Mg5Ag4Cu (space group P4/mmm), (110) surface, 9.1 Å film by HSE -> WF 3.99 eV
hexagonal CaZn2 (space group P6_3/mmc, #194), Ga_Zn (6-fold site), substituted fraction x = 1/24 by r2SCAN+SOC -> density of states N(E) averaged over approximately EF ± 0.4 eV 0.405 states/eV per atom
Pt5SSe5Te4 (space group P3m1), Sb substituting for Se (site 4 of 5), 1 in 15 by r2SCAN+D3(BJ) -> lattice parameter a 3.856 Å, unit-cell parameter c 25.80 Å, mean dopant–neighbour distance over the 3 closest atoms 2.664 Å, volumetric strain based on volume per atom 0.181 %
tetragonal Sr2Pd3CuZn4 (space group P-4m2, #115) by LDA -> density of states N(E) averaged over approximately EF ± 0.4 eV 0.372 states/eV per atom
triclinic K2SnSeTe (space group P-1, #2), neutral Va_K (6-fold site), 30-atom supercell, referenced to the pure elements by rev-vdW-DF2 -> formation energy 2.35 eV
trigonal Hf2Ni4ZnAl (11-20) surface (space group P-3m1, #164), d_slab = 10.1 Å by HSE -> WF 4.32 eV
tetragonal Ba3Ir4In4 (space group I-42m, #121) by r2SCAN+SOC -> density of states N(E) averaged over approximately EF ± 0.4 eV 0.649 states/eV per atom
φ-AgIn2 (space group I4/mcm, #140) by HSEsol -> density of states N(E) averaged over approximately EF ± 0.4 eV 0.324 states/eV per atom
monoclinic Ti6C5 (1 1 0) surface (space group C2/m, #12), d_slab = 8.7 Å by r²SCAN -> E_surf 2.90 J/m2
tetragonal YRh4Si2 (space group P4_2/mnm, #136), neutral Rh_Si, 28-atom supercell, referenced to the pure elements by PET-OMAD-S (machine-learned potential) -> formation energy 2.71 eV
rhombohedral Ta2VC2 (space group R-3m, #166) by HSE -> density of states N(E) averaged over approximately EF ± 0.2 eV 0.272 states/eV per atom
Ga2BP3 (space group P3m1) by GGA-PBEsol -> calculated smallest direct gap 0.874 eV
trigonal Ba3Sr2In4 (space group P-3m1, #164) by GGA-PBEsol -> lowest zone-centre optic mode frequency (negative when imaginary) 36.85 cm-1
MgZr (space group P4/nmm), (101) surface, 8.7 Å film by r²SCAN -> avg. NN distance rNN 3.036 Å, separation of the film's two opposite outermost atomic planes 7.311 Å, shortest interatomic distance d_min 2.969 Å
Ta2W, (001) slab, approximately 10 Å thick, with V on the outermost Ta sites by GGA-PBEsol -> WF 3.70 eV
monoclinic Au4Ag (space group C2/m, #12) by GGA-PBEsol -> bulk modulus 163 GPa
beta-MgMoO4, Cu_Mg (site 1 of 2), substituted fraction x = 1/4 by r²SCAN -> lattice parameter a 10.29 Å, cell length b 9.315 Å, unit-cell parameter c 6.980 Å, mean dopant–neighbour distance over the 6 closest atoms 2.084 Å, volumetric strain based on volume per atom -0.705 %
rhombohedral W7Cr6 (space group R-3m, #166) by GGA-PBEsol -> lowest zone-centre optic mode frequency (negative when imaginary) 75.26 cm-1
monoclinic La3Pt4Ge2 (space group C2/m, #12), neutral Va_La (site 2 of 2), 27-site supercell by BEEF-vdW -> density of states N(E) averaged over approximately EF ± 0.4 eV 0.691 states/eV per atom
orthorhombic ScAlTiO5 (space group Cmc2_1, #36), S_O (site 4 of 5), substituted fraction x = 1/30 by SevenNet-0 (machine-learned potential) -> energy of substitution 3.40 eV
In4GaAsSb4 (space group R3m), (11-20) surface, 4.5 Å film by HSE (remark: doubtful: it includes the strain energy of another functional's geometry) -> E_surf 0.35 J/m2
trigonal Y3SeS2 (space group P-3m1, #164), Sc_Y (next to 6 S), substituted fraction x = 1/12 by LDA -> energy of substitution 0.46 eV
monoclinic TaW2MoSe8 (space group Cm, #8), neutral Va_W (site 2 of 2), 24-atom supercell, referenced to the pure elements by N12 (remark: doubtful: it includes the strain energy of another functional's geometry) -> formation energy 3.94 eV
RbUAuTe3 (space group Cmcm), (110) surface, 4.2 Å film by r²SCAN -> conduction band minimum below the vacuum level 3.57 eV